1. beta-Ga₂O₃ (space group #12), complex of substitutional F on the O site and substitutional Li on the Ga site, charge +2, spin 3/2, on the Ga site with 4 O at a mean 1.84 Å and the O site with 4 Ga at a mean 2.01 Å, about Cs symmetry, nucleus: F with 1 Li at 1.79 Å and 1 Ga at 2.10 Å, part of the defect, 3.24 Å from the atom with the most spin: DD-PBE0 on HSE06 geometries (remark: the ground state is unsure) isotropic part of the fluorine-19 hyperfine coupling -4.43 MHz, anisotropic ¹⁹F hyperfine constant b (A∥ = a + 2b) 1.95 MHz, Voronoi atomic spin population ρ -0.001 electrons
2. wurtzite GaN (space group #186), complex of substitutional Al on the Ga site and interstitial F, charge 0, spin 1/2, about Cs symmetry, nucleus: F with 1 Al at 1.72 Å, part of the defect, 2.1 Å from the atom with the most spin: r2SCAN on HSE06 geometries (remark: this charge is never the stable one; in a test radical the isotropic part was over 25% off the all-electron value) isotropic part of the fluorine-19 hyperfine coupling 426 MHz, anisotropic ¹⁹F hyperfine constant b (A∥ = a + 2b) 159 MHz
3. 4H-SiC (space group P63mc), F on C's site next to P on C's site, 4H polytype, charge +1, spin 1/2, on the quasi-cubic site of C and the quasi-cubic site of C, about C1 symmetry, nucleus: F with 1 Si at 1.63 Å, part of the defect, 2.23 Å from the atom with the most spin: PBEsol on HSE06 geometries (remark: in a test radical the isotropic part was over 25% off the all-electron value) isotropic part of the fluorine-19 hyperfine coupling 432 MHz, anisotropic ¹⁹F hyperfine constant b (A∥ = a + 2b) 42.2 MHz